First-principles data

Compound & Symmetry & Functional & Zero-point shift of the gap, with r2SCAN's phonons [meV] & Shift of the gap at 300 K from the static crystal's, with r2SCAN's phonons [meV] & Change of the gap with temperature near 300 K, with r2SCAN's phonons [meV/K] \\
\hline
BeTe & F$\bar{4}$3m, No. 216 & r2SCAN's harmonic phonons, and in part a learned potential's expansion of a structure that it relaxed and DFT didn't & -82 & -127 & -0.250 \\